With ωB97M-V/SMD//B3LYP-D4, we obtain for the Si-N cleavage reaction in silicon nitride wet etching by aqueous NH2O⁻ (model cluster Si(NHSiH3)2F-NHSiH3) (3 additional explicit water molecules, 1 M etchant, associative mechanism) (remark: this method missed its lab check; ωB97M-V's Si-N barriers are far below those from measured etch rates) a gas-phase electronic part of the Gibbs energy barrier at 25 °C of 102.4 kJ/mol, a continuum solvation part of the Gibbs energy barrier at 25 °C of -28.5 kJ/mol, a zero-point part of the Gibbs energy barrier at 25 °C of -8.7 kJ/mol, a thermal enthalpy part of the Gibbs energy barrier at 25 °C of 0.7 kJ/mol and an entropic (-TΔS) part of the Gibbs energy barrier at 25 °C of -6.2 kJ/mol.
Calculations on the aqueous cleavage of the Si-C bond of Si(OH)3-CH=CH2 (a cluster model of a low-k film, as made or after a plasma) by water (direct mechanism in pure water, no adduct, 3 extra explicit H2O) with ωB97M-V/SMD//B3LYP-D4 (remark: this method missed its lab check; a lower path may exist) yield a gas-phase electronic part of the Gibbs energy barrier at 25 °C of 120.0 kJ/mol, a continuum solvation part of the Gibbs energy barrier at 25 °C of -0.9 kJ/mol, a zero-point part of the Gibbs energy barrier at 25 °C of -0.6 kJ/mol, a thermal enthalpy part of the Gibbs energy barrier at 25 °C of -4.0 kJ/mol and an entropic (-TΔS) part of the Gibbs energy barrier at 25 °C of 51.6 kJ/mol.
Calculations on the breaking of the gallium–oxygen bond by HF in water in the Ga(OH)2(H2O)–OSn(OH)3 cluster model of indium, gallium, zinc or tin oxide (for example IGZO or ITO) (extra explicit waters: 3, etchant: 1 M, path: new group binds to the metal first) with ωB97M-V/SMD//B3LYP-D4 (remark: this method missed its lab check; the metal has fewer neighbors than in many solids, so may react far more easily than its film; the metal may hold too few waters; ωB97M-V's barriers on metals are below measured ones; forms with a further bridge, which can be much lower, were left out) yield a gas-phase electronic part of the Gibbs energy barrier at 25 °C of 23.6 kJ/mol, a continuum solvation part of the Gibbs energy barrier at 25 °C of 13.2 kJ/mol, a zero-point part of the Gibbs energy barrier at 25 °C of 3.2 kJ/mol, a thermal enthalpy part of the Gibbs energy barrier at 25 °C of -6.3 kJ/mol and an entropic (-TΔS) part of the Gibbs energy barrier at 25 °C of 14.1 kJ/mol.
With ωB97M-V/SMD//B3LYP-D4, we obtain for the Si(GeH3)(OH)2-H + HO2⁻ reaction (Si-H oxidation in water, cluster model of SiGe) (stepwise oxidation mechanism, 3 additional explicit waters, etchant concentration 1 mol/L) (remark: this method missed its lab check) a gas-phase electronic part of the Gibbs energy barrier at 25 °C of 74.9 kJ/mol, a continuum solvation part of the Gibbs energy barrier at 25 °C of -7.2 kJ/mol, a zero-point part of the Gibbs energy barrier at 25 °C of -7.5 kJ/mol, a thermal enthalpy part of the Gibbs energy barrier at 25 °C of -0.9 kJ/mol and an entropic (-TΔS) part of the Gibbs energy barrier at 25 °C of 2.3 kJ/mol.
Calculations on the reaction of the TiO2 model cluster Ti(OH)3-OTi(OH)3 with two molecules of HF in water that breaks the Ti–O bond (3 more waters included explicitly, 1 mol dm⁻³ etchant with its components already associated, metal first takes up the new ligand) with ωB97M-V/SMD//B3LYP-D4 (remark: this method missed its lab check; the metal has fewer neighbors than in many solids, so may react far more easily than its film; the metal may hold too few waters; ωB97M-V's barriers on metals are below measured ones; forms with a further bridge, which can be much lower, were left out) yield a gas-phase electronic part of the Gibbs energy barrier at 25 °C of 109.6 kJ/mol, a continuum solvation part of the Gibbs energy barrier at 25 °C of -67.6 kJ/mol, a zero-point part of the Gibbs energy barrier at 25 °C of -6.9 kJ/mol, a thermal enthalpy part of the Gibbs energy barrier at 25 °C of -2.8 kJ/mol and an entropic (-TΔS) part of the Gibbs energy barrier at 25 °C of 4.7 kJ/mol.
With ωB97M-V/SMD//B3LYP-D4, we obtain for the aqueous cleavage of the Si-H bond of Si(SiH3)(PH2)(OH)-H (a cluster model of silicon with phosphorus) by OH⁻ (3 further explicit waters, etchant at 1 mol/L, associative path) (remark: this method missed its lab check) a gas-phase electronic part of the Gibbs energy barrier at 25 °C of 40.2 kJ/mol, a continuum solvation part of the Gibbs energy barrier at 25 °C of 13.5 kJ/mol, a zero-point part of the Gibbs energy barrier at 25 °C of -6.8 kJ/mol, a thermal enthalpy part of the Gibbs energy barrier at 25 °C of -3.8 kJ/mol and an entropic (-TΔS) part of the Gibbs energy barrier at 25 °C of 10.4 kJ/mol.
Calculations on the oxidation of the Ge-Si bond in the SiGe cluster model Ge(OH)2F-SiH3 by aqueous peracetic acid (stepwise oxidation mechanism, 3 additional explicit waters, etchant concentration 1 mol/L) with ωB97M-V/SMD//B3LYP-D4 (remark: this method missed its lab check; a lower path may exist; ωB97M-V's barriers for Ge and SiGe are far above those from measured etch rates) yield a gas-phase electronic part of the Gibbs energy barrier at 25 °C of -20.4 kJ/mol, a continuum solvation part of the Gibbs energy barrier at 25 °C of 34.1 kJ/mol, a zero-point part of the Gibbs energy barrier at 25 °C of 4.9 kJ/mol, a thermal enthalpy part of the Gibbs energy barrier at 25 °C of -2.9 kJ/mol and an entropic (-TΔS) part of the Gibbs energy barrier at 25 °C of 59.6 kJ/mol.
With ωB97M-V/SMD//B3LYP-D4, we obtain for Sn-O bond breaking by H2O in the water-solvated Sn(OH)3-OSn(OH)3 cluster model of SnO2 (2 extra explicit H2O, pure water, hydrolysis reaction) (remark: this method missed its lab check; rough, as its top isn't a saddle; the metal has fewer neighbors than in many solids, so may react far more easily than its film; the metal may hold too few waters; ωB97M-V's barriers on metals are below measured ones; forms with a further bridge, which can be much lower, were left out) a gas-phase electronic part of the Gibbs energy barrier at 25 °C of 22.6 kJ/mol, a continuum solvation part of the Gibbs energy barrier at 25 °C of 16.9 kJ/mol, a zero-point part of the Gibbs energy barrier at 25 °C of 1.7 kJ/mol, a thermal enthalpy part of the Gibbs energy barrier at 25 °C of -1.8 kJ/mol and an entropic (-TΔS) part of the Gibbs energy barrier at 25 °C of 3.0 kJ/mol.
Calculations on the aqueous cleavage of the Si-O bond of Si(OPO(OH)2)(OSiH3)2-OSiH3 (a cluster model of SiO2) by HF (3 additional explicit water molecules, 1 M etchant, associative mechanism) with ωB97M-V/SMD//B3LYP-D4 (remark: this method missed its lab check) yield a gas-phase electronic part of the Gibbs energy barrier at 25 °C of -7.9 kJ/mol, a continuum solvation part of the Gibbs energy barrier at 25 °C of 26.7 kJ/mol, a zero-point part of the Gibbs energy barrier at 25 °C of 5.0 kJ/mol, a thermal enthalpy part of the Gibbs energy barrier at 25 °C of -7.0 kJ/mol and an entropic (-TΔS) part of the Gibbs energy barrier at 25 °C of 17.2 kJ/mol.
Calculations on the aqueous cleavage of the Si-O bond of SiF3-OSi(OSiH3)3 (a cluster model of SiO2) by HF with H3O⁺ (3 further explicit waters, etchant at 1 mol/L, its parts already together, associative path) with ωB97M-V/SMD//B3LYP-D4 (remark: this method missed its lab check) yield a gas-phase electronic part of the Gibbs energy barrier at 25 °C of -26.7 kJ/mol, a continuum solvation part of the Gibbs energy barrier at 25 °C of -2.2 kJ/mol, a zero-point part of the Gibbs energy barrier at 25 °C of 14.4 kJ/mol, a thermal enthalpy part of the Gibbs energy barrier at 25 °C of -2.6 kJ/mol and an entropic (-TΔS) part of the Gibbs energy barrier at 25 °C of 64.0 kJ/mol.
With ωB97M-V/SMD//B3LYP-D4, we obtain for the aqueous cleavage of the Ge-Ge bond of GeH2(GeH3)-GeH3 (a cluster model of germanium) by water (helped by H3PO4) (3 further explicit waters, etchant at 1 mol/L, direct path with no adduct) (remark: this method missed its lab check; ωB97M-V's barriers for Ge and SiGe are far above those from measured etch rates) a gas-phase electronic part of the Gibbs energy barrier at 25 °C of 131.7 kJ/mol, a continuum solvation part of the Gibbs energy barrier at 25 °C of -7.8 kJ/mol, a zero-point part of the Gibbs energy barrier at 25 °C of -1.3 kJ/mol, a thermal enthalpy part of the Gibbs energy barrier at 25 °C of 0.1 kJ/mol and an entropic (-TΔS) part of the Gibbs energy barrier at 25 °C of 55.4 kJ/mol.
Calculations on Si–O bond cleavage in the silicon oxynitride cluster model Si(OSiH3)2(NH2)-OSiH3 by OH⁻ in aqueous solution (3 additional explicit water molecules, 1 M etchant, associative mechanism) with ωB97M-V/SMD//B3LYP-D4 (remark: this method missed its lab check) yield a gas-phase electronic part of the Gibbs energy barrier at 25 °C of -98.0 kJ/mol, a continuum solvation part of the Gibbs energy barrier at 25 °C of 61.5 kJ/mol, a zero-point part of the Gibbs energy barrier at 25 °C of 18.0 kJ/mol, a thermal enthalpy part of the Gibbs energy barrier at 25 °C of -5.9 kJ/mol and an entropic (-TΔS) part of the Gibbs energy barrier at 25 °C of 69.2 kJ/mol.
With ωB97M-V/SMD//B3LYP-D4, we obtain for the aqueous cleavage of the Si-H bond of SiHF2-H by F⁻ (3 further explicit waters, etchant at 1 mol/L, associative path) (remark: this method missed its lab check) a gas-phase electronic part of the Gibbs energy barrier at 25 °C of 169.5 kJ/mol, a continuum solvation part of the Gibbs energy barrier at 25 °C of -78.9 kJ/mol, a zero-point part of the Gibbs energy barrier at 25 °C of -6.3 kJ/mol, a thermal enthalpy part of the Gibbs energy barrier at 25 °C of -8.4 kJ/mol and an entropic (-TΔS) part of the Gibbs energy barrier at 25 °C of 18.8 kJ/mol.
Calculations on the wet-etch step in which NH3 in water breaks the Ge-O bond of Ge(OH)3-OSiH3 (cluster model of the oxide formed on SiGe) (3 additional explicit water molecules, 1 M etchant, associative mechanism) with ωB97M-V/SMD//B3LYP-D4 (remark: this method missed its lab check) yield a gas-phase electronic part of the Gibbs energy barrier at 25 °C of -57.5 kJ/mol, a continuum solvation part of the Gibbs energy barrier at 25 °C of 42.8 kJ/mol, a zero-point part of the Gibbs energy barrier at 25 °C of 11.0 kJ/mol, a thermal enthalpy part of the Gibbs energy barrier at 25 °C of -9.9 kJ/mol and an entropic (-TΔS) part of the Gibbs energy barrier at 25 °C of 79.6 kJ/mol.
Calculations on the reaction of the OH⁻ anion with WO2(OH)–OWO2OH (model compound for WO3) that cleaves the W–O linkage in water (no further explicit waters, etchant at 1 mol/L, hydrolysis) with ωB97M-V/SMD//B3LYP-D4 (remark: this method missed its lab check; the metal has fewer neighbors than in many solids, so may react far more easily than its film; the metal may hold too few waters; with so few waters the separated reactants lie too high, so the etchant seems too reactive; ωB97M-V's barriers on metals are below measured ones; forms with a further bridge, which can be much lower, were left out) yield a gas-phase electronic part of the Gibbs energy barrier at 25 °C of -17.9 kJ/mol, a continuum solvation part of the Gibbs energy barrier at 25 °C of 32.4 kJ/mol, a zero-point part of the Gibbs energy barrier at 25 °C of -2.6 kJ/mol, a thermal enthalpy part of the Gibbs energy barrier at 25 °C of -2.5 kJ/mol and an entropic (-TΔS) part of the Gibbs energy barrier at 25 °C of 7.0 kJ/mol.
Calculations on the aqueous cleavage of the Si-H bond of Si(BH3⁻)(SiH3)(OH)-H (a cluster model of silicon with boron) by HF2⁻ (3 further explicit waters, etchant at 1 mol/L, direct path with no adduct) with ωB97M-V/SMD//B3LYP-D4 (remark: this method missed its lab check; continuum solvation is poor at so high a charge) yield a gas-phase electronic part of the Gibbs energy barrier at 25 °C of 301.9 kJ/mol, a continuum solvation part of the Gibbs energy barrier at 25 °C of -252.2 kJ/mol, a zero-point part of the Gibbs energy barrier at 25 °C of -1.2 kJ/mol, a thermal enthalpy part of the Gibbs energy barrier at 25 °C of 3.8 kJ/mol and an entropic (-TΔS) part of the Gibbs energy barrier at 25 °C of 43.6 kJ/mol.